First-principles data

Within HSE06 at r2SCAN's lattice, Be on Ga's site next to Mn on Ga's site in wurtzite GaN [P63mc] (charge +1, Cs symmetry) is found to have an average Be–N bond length over 3 bonds to the defect Be of 1.736 Å.